Relaxed structures from a DFT study of these cases:
- B on C's site with added H near the interface of SiO2 on the polar faces of 4H-SiC
- B on C's site near the interface of SiO2 on the polar faces of 4H-SiC

They can include metastable forms and reference structures, such as a clean host or a free molecule. Learned potentials proposed many of the starting structures, and made any amorphous part.

A periodic cell (BC90H9O63Si120, charge +3, net moment 1 μB), relaxed in r2SCAN:
283
Lattice="11.0972 0 0 -0.4268 11.089 0 -0.8096 0.6209 25.9901" pbc="T T T"
C 4.054 4.638 0.482
C 4.928 1.637 0.625
C 3.176 7.629 0.607
C 10.853 0.107 0.733
C 7.963 1.038 0.699
C 1.885 2.383 0.731
C 7.028 3.888 0.743
C 0.952 5.28 0.679
C 6.169 6.861 0.683
C 8.289 9.023 0.676
C 2.321 10.563 0.734
C 10.009 3.038 0.754
C 9.202 6.041 0.756
C 0.198 8.291 0.785
C 5.306 9.815 0.762
Si 3.624 2.905 1.202
Si 2.763 5.871 1.152
Si 7.035 10.321 1.235
Si 1.455 0.66 1.346
Si 6.589 2.176 1.311
Si 5.735 5.132 1.271
Si 7.851 7.345 1.339
Si 4.88 8.091 1.315
Si 1.911 8.832 1.326
Si 4.033 11.048 1.331
Si 0.59 3.561 1.364
Si 8.733 4.297 1.362
Si -0.217 6.618 1.432
Si 9.984 9.508 1.356
Si 9.631 1.355 1.469
C 3.621 2.908 3.131
C 2.746 5.844 3.105
C 1.465 0.668 3.231
C 6.601 2.158 3.199
C 0.617 3.608 3.241
C 8.737 4.357 3.235
C 5.73 5.111 3.174
C 7.884 7.314 3.216
C 4.877 8.076 3.214
C 1.913 8.81 3.229
C 10.005 9.519 3.241
C 7.043 10.306 3.162
C 4.04 11.044 3.225
C 9.603 1.385 3.308
C -0.222 6.57 3.268
Si 6.191 0.44 3.808
Si 3.175 1.198 3.802
Si 5.311 3.386 3.816
Si 2.338 4.125 3.798
Si 7.439 5.589 3.837
Si 4.449 6.333 3.805
Si 1.5 7.071 3.836
Si 6.596 8.573 3.818
Si 3.612 9.325 3.833
Si 0.208 1.892 3.9
Si 8.303 2.632 3.865
Si 10.443 4.837 3.873
Si 9.582 7.81 3.879
Si 0.618 10.032 3.862
Si 8.729 10.751 3.88
C 6.216 0.435 5.694
C 3.158 1.209 5.696
C 8.311 2.634 5.75
C 5.319 3.371 5.726
C 2.337 4.125 5.716
C 7.446 5.59 5.733
C 4.455 6.306 5.712
C 1.475 7.04 5.73
C 6.594 8.557 5.723
C 0.203 1.888 5.779
C 10.442 4.837 5.753
C 9.587 7.8 5.761
C 3.584 9.206 5.761
C 0.619 10.024 5.761
C 8.723 10.749 5.766
Si 4.523 0.162 6.331
Si 1.48 0.662 6.397
Si 9.582 1.391 6.378
Si 6.613 2.157 6.37
Si 3.611 2.916 6.377
Si 0.639 3.619 6.375
Si 8.733 4.357 6.366
Si 5.74 5.092 6.355
Si 2.758 5.83 6.379
Si -0.23 6.556 6.369
Si 7.872 7.317 6.358
Si 4.924 7.987 6.36
Si 1.831 8.742 6.383
Si 10.003 9.527 6.394
Si 7.018 10.27 6.388
H 3.684 9.691 6.786
C 8.74 4.361 8.245
C 5.731 5.108 8.242
C -0.221 6.566 8.245
C 7.86 7.33 8.238
C 1.469 0.673 8.284
C 9.579 1.392 8.254
C 6.613 2.155 8.255
C 3.611 2.903 8.278
C 0.648 3.621 8.256
C 2.754 5.834 8.276
C 4.883 8.043 8.258
C 1.872 8.76 8.273
C 10.008 9.531 8.281
C 7.019 10.283 8.282
B 4.021 11.046 8.25
Si 9.167 6.104 8.84
Si 7.882 0.921 8.932
Si 1.921 2.393 8.937
Si 10.046 3.103 8.862
Si 7.016 3.866 8.852
Si 4.04 4.613 8.933
Si 1.052 5.335 8.923
Si 6.177 6.813 8.908
Si 3.181 7.548 8.932
Si 0.18 8.272 8.919
Si 8.304 9.032 8.92
Si 2.29 10.475 8.946
Si -0.67 11.258 8.922
Si 4.925 1.693 8.979
Si 5.348 9.736 8.97
C 10.051 3.096 10.722
C 6.985 3.853 10.7
C 9.156 6.122 10.686
C 7.877 0.926 10.837
C 1.911 2.409 10.839
C 4.036 4.614 10.835
C 1.047 5.343 10.829
C 6.162 6.83 10.796
C 3.187 7.567 10.833
C 0.184 8.29 10.802
C 8.292 9.046 10.805
C 5.316 9.77 10.847
C 2.31 10.509 10.825
C -0.672 11.275 10.807
C 4.889 1.669 10.9
Si 8.728 4.36 11.131
Si 1.463 0.684 11.438
Si 5.765 5.095 11.421
Si -0.266 6.56 11.43
Si 7.875 7.302 11.421
Si 10.008 9.549 11.426
Si 9.583 1.435 11.485
Si 6.607 2.177 11.494
Si 3.595 2.912 11.537
Si 0.6 3.625 11.484
Si 2.754 5.845 11.486
Si 4.889 8.055 11.505
Si 1.882 8.796 11.458
Si 7.021 10.29 11.477
Si 4.01 11.01 11.503
C 8.741 4.335 12.852
C 1.476 0.677 13.283
C 5.817 5.079 13.292
C -0.289 6.532 13.323
C 7.899 7.27 13.306
C 1.871 8.79 13.321
C 10.013 9.558 13.286
C 9.586 1.452 13.45
C 6.625 2.179 13.414
C 0.565 3.626 13.425
C 2.781 5.858 13.382
C 4.916 8.052 13.429
C 7.019 10.28 13.351
C 4.017 10.977 13.412
C 3.582 2.923 13.485
Si 7.635 5.438 13.836
Si 8.354 2.884 13.927
Si 10.192 4.796 13.89
Si 1.414 7.072 13.939
Si 9.591 7.818 13.886
Si 0.612 10.049 13.922
Si 6.163 0.431 14.004
Si 3.16 1.15 13.996
Si 0.225 1.879 14.029
Si 5.346 3.417 14.005
Si 4.549 6.297 13.964
Si 6.658 8.528 14.002
Si 8.727 10.782 13.969
Si 2.239 4.2 14.083
Si 3.547 9.215 14.073
C 8.718 4.413 15.183
H 1.248 7.141 15.383
O 9.532 7.955 15.509
O 6.035 0.428 15.607
O 2.958 1.023 15.617
O 5.514 3.632 15.625
O 4.793 6.162 15.581
O 6.987 8.569 15.623
O 0.662 10.223 15.559
O 8.731 10.524 15.59
O 0.438 1.671 15.676
O 1.972 4.488 15.685
O 3.315 8.936 15.674
Si 8.482 9.016 16.177
Si 1.531 0.551 16.262
H 8.697 4.455 16.268
Si 5.179 4.915 16.567
Si 2.382 5.132 17.136
O 2.431 6.747 17.112
Si 3.073 8.242 17.149
Si 6.22 0.743 17.177
H 10.423 1.803 17.158
O 7.452 1.779 17.306
O 3.862 4.56 17.427
O 6.266 5.288 17.689
O 8.751 8.971 17.737
O 4.886 1.451 17.775
O 4.542 8.171 17.797
O 1.651 0.427 17.854
O 6.084 10.395 17.877
O 10.008 1.528 17.986
O 2.083 9.114 18.082
Si 8.593 2.16 18.392
O 1.481 4.569 18.351
O 8.713 3.783 18.509
O 8.946 6.488 18.703
Si 5.575 9.06 18.656
Si 8.384 7.987 18.969
Si 1.468 10.328 18.965
O 6.773 8.06 19.068
Si 4.555 2.213 19.174
O 2.989 2.594 19.294
Si 5.883 5.04 19.293
O 5.486 3.483 19.437
Si 8.702 5.081 19.484
O 0.043 10.021 19.644
Si 1.875 3.686 19.671
O 8.126 1.464 19.779
H 4.83 5.934 19.765
O 4.835 9.551 19.989
O 0.527 2.978 20.225
O 7.237 5.23 20.159
O 2.486 10.666 20.198
O 4.959 1.16 20.324
O 9.039 8.586 20.306
O 9.811 4.874 20.635
Si 4.042 10.758 20.683
Si 10.076 9.71 20.816
O 2.427 4.645 20.89
Si 8.652 1.179 21.273
Si -0.528 3.604 21.295
O 9.241 11.004 21.314
O 9.496 2.492 21.736
O 1.057 6.718 21.743
O -0.228 9.063 22.081
O 7.345 0.93 22.224
Si 1.635 5.257 22.164
O 4.505 10.649 22.239
O 0.384 4.245 22.509
Si 0.199 7.666 22.727
Si 5.614 11.511 23.053
O 9.961 6.818 23.173
O 2.509 5.525 23.513
O 5.224 1.554 23.845
O 1.133 7.928 24.043
O 8.816 4.466 24.084
O 4.114 3.705 24.21
O 9.774 2.032 24.3
O 5.086 5.987 24.302
O 3.946 8.185 24.257
O 6.708 8.22 24.274
O 2.408 10.125 24.322
O 8.716 10.365 24.313
O 6.152 10.633 24.302
O 0.003 11.224 24.314
O 2.607 1.599 24.352
Si 9.584 5.875 24.402
Si 3.676 5.182 24.57
Si 4.069 2.206 24.719
Si 2.446 8.566 24.73
Si 5.328 7.512 24.789
Si 7.322 9.665 24.801
Si 9.636 11.619 24.848
Si 1.503 11.322 24.868
Si 8.794 3.112 25.009
O 7.444 2.131 25.303
O -0.118 5.724 25.28
O 8.582 6.775 25.351
H 0.989 3.018 25.625
H 6.25 4.502 25.637
H -0.624 8.862 25.679
H 4.461 10.441 25.658

A periodic cell (BC90H9O63Si120, charge +4), relaxed in r2SCAN:
283
Lattice="11.0972 0 0 -0.4268 11.089 0 -0.8096 0.6209 25.9901" pbc="T T T"
C 4.053 4.639 0.478
C 4.927 1.637 0.621
C 3.175 7.631 0.603
C 10.851 0.109 0.729
C 7.966 1.042 0.686
C 1.883 2.387 0.727
C 10.006 3.041 0.749
C 7.025 3.889 0.74
C 0.952 5.281 0.667
C 9.205 6.045 0.749
C 6.167 6.863 0.679
C 8.288 9.026 0.673
C 2.32 10.567 0.729
C 0.198 8.294 0.78
C 5.303 9.817 0.757
Si 2.76 5.876 1.148
Si 3.621 2.911 1.201
Si 7.028 10.325 1.233
Si 1.452 0.664 1.344
Si 6.58 2.181 1.311
Si 5.73 5.137 1.269
Si 7.844 7.351 1.339
Si 4.875 8.095 1.313
Si 1.909 8.836 1.324
Si 4.028 11.052 1.329
Si 0.586 3.566 1.363
Si 8.728 4.303 1.361
Si -0.223 6.623 1.431
Si 9.98 9.512 1.356
Si 9.63 1.361 1.47
C 3.619 2.909 3.129
C 2.744 5.845 3.102
C 1.463 0.671 3.228
C 6.602 2.158 3.196
C 0.615 3.61 3.238
C 8.735 4.36 3.233
C 5.728 5.113 3.172
C 7.883 7.316 3.213
C 4.876 8.078 3.212
C 1.912 8.812 3.227
C 10.004 9.521 3.239
C 7.042 10.308 3.158
C 4.038 11.045 3.224
C 9.601 1.387 3.307
C -0.223 6.572 3.265
Si 6.188 0.442 3.81
Si 3.172 1.201 3.802
Si 5.308 3.389 3.816
Si 2.336 4.128 3.798
Si 7.436 5.592 3.839
Si 4.446 6.336 3.805
Si 1.498 7.074 3.836
Si 6.593 8.577 3.819
Si 3.609 9.328 3.834
Si 0.207 1.895 3.901
Si 8.301 2.635 3.866
Si 10.441 4.841 3.873
Si 9.58 7.813 3.88
Si 0.616 10.035 3.862
Si 8.726 10.754 3.88
C 6.215 0.437 5.694
C 3.155 1.211 5.694
C 5.317 3.373 5.725
C 2.334 4.127 5.715
C 7.444 5.593 5.733
C 4.452 6.308 5.71
C 1.473 7.043 5.729
C 6.592 8.56 5.721
C 0.201 1.891 5.779
C 8.309 2.637 5.75
C 10.439 4.84 5.753
C 9.585 7.803 5.761
C 3.582 9.209 5.76
C 0.617 10.026 5.76
C 8.721 10.752 5.766
Si 4.52 0.164 6.33
Si 1.479 0.664 6.397
Si 9.581 1.393 6.38
Si 6.612 2.159 6.371
Si 3.609 2.918 6.377
Si 0.637 3.62 6.376
Si 8.732 4.36 6.367
Si 5.738 5.094 6.354
Si 2.756 5.831 6.379
Si -0.231 6.558 6.369
Si 7.87 7.319 6.359
Si 4.922 7.989 6.36
Si 1.829 8.744 6.384
Si 10.002 9.53 6.395
Si 7.016 10.273 6.389
H 3.687 9.691 6.787
C 8.738 4.364 8.247
C 5.728 5.111 8.242
C -0.223 6.569 8.246
C 7.858 7.333 8.238
B 4.018 11.049 8.249
C 1.468 0.675 8.284
C 9.578 1.395 8.257
C 6.612 2.158 8.256
C 3.609 2.904 8.277
C 0.645 3.623 8.26
C 2.752 5.836 8.276
C 4.881 8.047 8.257
C 1.87 8.761 8.273
C 10.006 9.533 8.28
C 7.016 10.287 8.282
Si 9.165 6.108 8.838
Si 7.881 0.923 8.934
Si 1.92 2.394 8.938
Si 10.041 3.108 8.863
Si 7.014 3.869 8.85
Si 4.038 4.614 8.933
Si 1.051 5.338 8.924
Si 6.175 6.816 8.907
Si 3.179 7.549 8.932
Si 0.178 8.275 8.919
Si 8.303 9.035 8.919
Si 2.288 10.474 8.947
Si -0.67 11.26 8.923
Si 4.925 1.696 8.98
Si 5.348 9.738 8.972
C 10.05 3.097 10.733
C 6.984 3.854 10.701
C 9.156 6.124 10.687
C 7.877 0.926 10.839
C 1.911 2.409 10.84
C 4.035 4.614 10.835
C 1.048 5.343 10.831
C 6.161 6.831 10.794
C 3.187 7.567 10.833
C 0.184 8.29 10.802
C 8.292 9.047 10.805
C 5.316 9.77 10.848
C 2.31 10.509 10.825
C -0.672 11.276 10.808
C 4.889 1.669 10.901
Si 8.719 4.37 11.126
Si 1.464 0.684 11.439
Si 5.761 5.097 11.417
Si -0.265 6.561 11.43
Si 7.872 7.306 11.417
Si 10.008 9.549 11.427
Si 9.583 1.432 11.49
Si 6.607 2.175 11.495
Si 3.597 2.912 11.54
Si 0.603 3.626 11.488
Si 2.755 5.845 11.487
Si 4.888 8.056 11.505
Si 1.882 8.796 11.459
Si 7.021 10.29 11.478
Si 4.011 11.009 11.504
C 8.758 4.317 12.853
C 1.479 0.674 13.284
C 5.824 5.074 13.288
C -0.285 6.528 13.323
C 7.904 7.262 13.302
C 1.873 8.786 13.321
C 10.016 9.553 13.286
C 6.628 2.174 13.415
C 0.572 3.622 13.427
C 2.785 5.855 13.383
C 4.92 8.048 13.427
C 7.022 10.276 13.351
C 4.019 10.973 13.413
C 9.59 1.445 13.453
C 3.586 2.921 13.488
Si 7.63 5.441 13.836
Si 8.355 2.875 13.933
Si 10.202 4.794 13.893
Si 1.415 7.07 13.945
Si 9.593 7.816 13.891
Si 0.613 10.048 13.929
Si 6.163 0.428 14.01
Si 3.162 1.149 14.003
Si 0.229 1.877 14.039
Si 5.348 3.414 14.013
Si 4.55 6.296 13.968
Si 6.658 8.527 14.007
Si 8.728 10.777 13.977
Si 2.242 4.199 14.093
Si 3.547 9.213 14.08
C 8.714 4.416 15.171
H 1.247 7.139 15.389
O 9.533 7.949 15.511
O 6.035 0.422 15.61
O 2.961 1.019 15.62
O 5.524 3.632 15.627
O 4.803 6.157 15.579
O 6.991 8.56 15.622
O 0.664 10.222 15.562
O 8.732 10.517 15.594
O 0.445 1.671 15.68
O 1.968 4.488 15.688
O 3.316 8.929 15.676
Si 8.484 9.01 16.186
Si 1.535 0.549 16.271
H 8.684 4.468 16.258
Si 5.183 4.913 16.575
Si 2.382 5.129 17.143
O 2.433 6.744 17.111
Si 6.226 0.734 17.184
H 10.446 1.823 17.19
Si 3.075 8.238 17.157
O 7.46 1.77 17.299
O 3.862 4.554 17.423
O 6.269 5.288 17.693
O 8.754 8.965 17.743
O 4.893 1.441 17.78
O 4.546 8.166 17.798
O 1.655 0.426 17.86
O 6.094 10.384 17.875
O 10.012 1.521 17.997
O 2.084 9.112 18.083
Si 8.595 2.157 18.392
O 1.482 4.563 18.355
O 8.716 3.781 18.494
O 8.95 6.482 18.698
Si 5.579 9.053 18.659
Si 8.387 7.978 18.974
Si 1.469 10.324 18.97
O 6.776 8.052 19.072
Si 4.561 2.208 19.179
O 2.996 2.591 19.292
Si 5.889 5.035 19.299
O 5.495 3.477 19.433
Si 8.708 5.075 19.478
O 0.041 10.019 19.643
Si 1.88 3.679 19.674
O 8.119 1.468 19.779
H 4.835 5.926 19.773
O 4.838 9.55 19.989
O 0.535 2.966 20.231
O 7.246 5.222 20.161
O 2.486 10.66 20.203
O 4.959 1.156 20.333
O 9.043 8.576 20.311
O 9.819 4.865 20.626
Si 4.042 10.753 20.685
Si 10.075 9.709 20.814
O 2.429 4.641 20.893
Si 8.65 1.178 21.269
Si -0.524 3.597 21.293
O 9.234 11 21.311
O 9.497 2.487 21.738
O 1.059 6.718 21.741
O -0.225 9.069 22.082
O 7.346 0.93 22.227
Si 1.632 5.256 22.16
O 4.505 10.641 22.241
O 0.381 4.245 22.511
Si 0.201 7.67 22.719
Si 5.614 11.507 23.048
O 9.961 6.823 23.166
O 2.504 5.523 23.514
O 5.224 1.548 23.846
O 1.132 7.93 24.041
O 8.811 4.469 24.082
O 4.123 3.707 24.21
O 9.763 2.028 24.299
O 5.088 5.987 24.301
O 3.947 8.188 24.254
O 6.712 8.217 24.275
O 2.412 10.129 24.321
O 8.719 10.36 24.312
O 6.152 10.634 24.303
O 0.003 11.226 24.31
O 2.603 1.606 24.35
Si 9.582 5.879 24.39
Si 3.677 5.182 24.561
Si 4.068 2.207 24.71
Si 2.445 8.568 24.72
Si 5.328 7.513 24.781
Si 7.322 9.665 24.793
Si 9.635 11.615 24.84
Si 1.503 11.325 24.859
Si 8.792 3.116 25.001
O 7.437 2.132 25.304
O -0.121 5.73 25.277
O 8.583 6.775 25.348
H 0.988 3.022 25.621
H 6.248 4.502 25.634
H -0.623 8.864 25.674
H 4.459 10.442 25.654

A periodic cell (BC90H9O63Si120, charge -1, net moment 1 μB), relaxed in r2SCAN:
283
Lattice="11.0972 0 0 -0.4268 11.089 0 -0.8096 0.6209 25.9901" pbc="T T T"
C 4.061 4.635 0.491
C 4.931 1.635 0.629
C 3.169 7.624 0.613
C 10.847 0.109 0.748
C 7.959 1.039 0.722
C 1.884 2.381 0.745
C 0.97 5.299 0.716
C 6.159 6.86 0.683
C 8.276 9.023 0.688
C 2.315 10.559 0.74
C 10.013 3.05 0.772
C 7.034 3.889 0.758
C 9.181 6.064 0.802
C 0.179 8.286 0.784
C 5.302 9.814 0.764
Si 3.624 2.899 1.224
Si 2.753 5.852 1.162
Si 6.596 2.175 1.335
Si 5.74 5.127 1.283
Si 7.853 7.319 1.345
Si 4.879 8.084 1.32
Si 1.891 8.817 1.328
Si 7.032 10.318 1.261
Si 4.033 11.043 1.347
Si 1.456 0.659 1.367
Si 0.605 3.577 1.376
Si 8.736 4.315 1.383
Si -0.228 6.583 1.424
Si 9.982 9.497 1.369
Si 9.63 1.363 1.486
C 3.619 2.902 3.144
C 2.749 5.843 3.111
C 1.463 0.666 3.241
C 6.594 2.153 3.215
C 5.73 5.107 3.179
C 7.874 7.317 3.225
C 4.88 8.068 3.196
C 1.899 8.804 3.209
C 9.999 9.519 3.248
C 7.036 10.308 3.173
C 4.034 11.039 3.218
C 9.6 1.386 3.318
C 0.617 3.608 3.251
C 8.734 4.354 3.252
C -0.227 6.569 3.273
Si 6.175 0.429 3.846
Si 3.179 1.182 3.842
Si 5.309 3.383 3.835
Si 2.34 4.125 3.818
Si 4.45 6.338 3.81
Si 1.492 7.072 3.838
Si 6.589 8.57 3.833
Si 3.605 9.303 3.841
Si 0.208 1.893 3.916
Si 8.296 2.63 3.885
Si 10.443 4.842 3.887
Si 7.437 5.592 3.85
Si 9.58 7.803 3.885
Si 0.62 10.026 3.875
Si 8.725 10.749 3.894
C 6.185 0.421 5.719
C 3.172 1.186 5.725
C 5.312 3.375 5.736
C 2.341 4.128 5.727
C 7.443 5.593 5.741
C 4.469 6.325 5.704
C 1.47 7.068 5.724
C 6.59 8.565 5.73
C 3.609 9.31 5.708
C 0.196 1.897 5.788
C 8.296 2.632 5.763
C 10.44 4.847 5.764
C 9.581 7.807 5.766
C 0.621 10.031 5.768
C 8.725 10.753 5.773
Si 1.485 0.671 6.406
Si 9.576 1.395 6.387
Si 6.584 2.13 6.38
Si 3.609 2.889 6.387
Si 0.64 3.628 6.38
Si 8.727 4.358 6.374
Si 5.732 5.101 6.361
Si 2.763 5.854 6.383
Si -0.223 6.576 6.372
Si 7.861 7.328 6.365
Si 4.873 8.067 6.375
Si 1.917 8.796 6.394
Si 10.013 9.533 6.4
Si 7.011 10.28 6.398
Si 4.037 11.033 6.367
H 3.197 7.58 7.051
C 5.731 5.104 8.247
C -0.219 6.577 8.25
C 7.867 7.328 8.242
C 1.445 0.682 8.296
C 9.565 1.395 8.261
C 6.597 2.147 8.262
C 3.604 2.915 8.287
C 0.639 3.63 8.261
C 8.734 4.363 8.252
C 2.751 5.834 8.299
C 4.919 8.042 8.288
C 1.87 8.796 8.301
C 10.014 9.533 8.286
C 7.043 10.272 8.29
B 4.033 11.021 8.288
Si 6.999 3.857 8.842
Si 9.163 6.112 8.832
Si 7.863 0.917 8.916
Si 4.884 1.673 8.95
Si 1.91 2.401 8.925
Si 10.036 3.106 8.853
Si 4.031 4.612 8.922
Si 1.047 5.345 8.916
Si 6.172 6.817 8.896
Si 3.188 7.578 8.921
Si 0.189 8.295 8.909
Si 8.304 9.046 8.906
Si 5.327 9.776 8.938
Si 2.307 10.528 8.932
Si -0.675 11.272 8.91
C 10.048 3.096 10.72
C 6.986 3.85 10.699
C 9.161 6.119 10.686
C 7.872 0.923 10.837
C 1.907 2.41 10.841
C 4.037 4.615 10.837
C 1.048 5.344 10.832
C 6.168 6.825 10.8
C 3.191 7.574 10.841
C 0.188 8.293 10.806
C 8.297 9.044 10.809
C 2.305 10.523 10.839
C -0.675 11.276 10.81
C 4.881 1.672 10.902
C 5.321 9.773 10.862
Si 8.73 4.355 11.116
Si 1.466 0.675 11.426
Si 5.771 5.091 11.403
Si -0.26 6.562 11.41
Si 7.881 7.3 11.4
Si 1.891 8.803 11.437
Si 10.011 9.544 11.409
Si 9.58 1.425 11.459
Si 6.601 2.167 11.465
Si 3.602 2.905 11.513
Si 0.603 3.621 11.464
Si 2.763 5.849 11.464
Si 4.904 8.061 11.479
Si 7.019 10.277 11.457
Si 4.019 11.001 11.471
C 8.737 4.34 12.843
C 1.47 0.682 13.29
C 5.813 5.08 13.291
C -0.288 6.535 13.318
C 7.899 7.273 13.304
C 1.873 8.794 13.319
C 10.014 9.561 13.285
C 9.582 1.455 13.448
C 6.621 2.178 13.407
C 0.562 3.628 13.427
C 2.78 5.859 13.378
C 4.917 8.052 13.432
C 7.023 10.281 13.352
C 4.016 10.982 13.415
C 3.578 2.924 13.485
Si 7.634 5.44 13.816
Si 8.354 2.88 13.9
Si 10.194 4.795 13.869
Si 4.55 6.298 13.941
Si 1.418 7.072 13.916
Si 9.595 7.817 13.866
Si 0.616 10.047 13.905
Si 8.728 10.782 13.948
Si 6.165 0.427 13.975
Si 3.162 1.148 13.976
Si 0.222 1.877 14.01
Si 5.345 3.411 13.979
Si 6.659 8.529 13.983
Si 3.554 9.219 14.045
Si 2.245 4.195 14.057
C 8.719 4.41 15.168
H 1.255 7.136 15.365
O 9.539 7.951 15.502
O 6.05 0.428 15.598
O 2.957 1.031 15.614
O 5.506 3.619 15.619
O 4.779 6.159 15.578
O 6.988 8.568 15.622
O 0.667 10.215 15.557
O 8.737 10.527 15.587
O 0.424 1.665 15.68
O 1.993 4.479 15.681
O 3.325 8.947 15.671
Si 8.487 9.015 16.147
Si 1.53 0.551 16.235
H 8.7 4.453 16.254
Si 5.18 4.91 16.538
H 10.392 1.738 17.091
Si 2.397 5.131 17.113
O 2.441 6.748 17.124
Si 3.077 8.245 17.123
Si 6.214 0.749 17.153
O 7.438 1.79 17.323
O 3.877 4.567 17.438
O 6.271 5.279 17.671
O 8.754 8.967 17.719
O 4.879 1.457 17.76
O 4.54 8.177 17.8
O 1.225 11.509 17.841
O 6.076 10.412 17.886
O 10.008 1.533 17.958
O 2.092 9.105 18.084
O 1.494 4.579 18.34
Si 8.599 2.156 18.385
O 8.718 3.777 18.526
Si 5.574 9.068 18.646
O 8.945 6.486 18.707
Si 8.387 7.993 18.948
Si 1.476 10.328 18.948
O 6.775 8.069 19.06
Si 4.552 2.215 19.158
O 2.989 2.599 19.296
Si 5.878 5.039 19.264
O 5.485 3.483 19.433
Si 8.697 5.08 19.489
Si 1.878 3.702 19.662
H 4.83 5.935 19.742
O 0.059 10.019 19.652
O 8.151 1.454 19.777
O 4.843 9.551 19.991
O 7.225 5.233 20.146
O 0.523 2.996 20.205
O 2.498 10.671 20.183
O 4.965 1.161 20.304
O 9.044 8.589 20.286
O 9.8 4.874 20.646
Si 4.052 10.763 20.682
Si 10.088 9.697 20.82
O 2.43 4.654 20.884
Si 8.661 1.17 21.277
Si -0.522 3.607 21.299
O 9.249 10.993 21.309
O 9.512 2.482 21.726
O 1.044 6.704 21.746
O -0.232 9.034 22.077
O 7.344 0.933 22.207
Si 1.646 5.256 22.177
O 4.516 10.665 22.232
O 0.405 4.225 22.499
Si 0.19 7.642 22.756
Si 5.619 11.526 23.07
O 9.959 6.8 23.195
O 2.528 5.525 23.505
O 5.218 1.58 23.822
O 1.141 7.916 24.041
O 8.836 4.458 24.084
O 4.093 3.703 24.203
O 2.62 1.58 24.347
O 9.768 2.033 24.306
O 5.079 5.99 24.294
O 3.935 8.181 24.256
O 6.673 8.251 24.26
O 2.382 10.114 24.317
O 8.706 10.377 24.317
O 6.161 10.657 24.304
O -0.003 11.238 24.316
Si 9.586 5.877 24.465
Si 3.677 5.18 24.602
Si 4.069 2.21 24.742
Si 5.321 7.513 24.81
Si 2.441 8.561 24.76
Si 7.316 9.67 24.83
Si 1.496 11.318 24.892
Si 9.631 11.626 24.879
Si 8.8 3.122 25.038
O 7.448 2.14 25.311
O -0.097 5.67 25.273
O 8.536 6.758 25.34
H 0.991 3.015 25.64
H 6.261 4.501 25.654
H -0.657 8.861 25.68
H 4.461 10.446 25.663
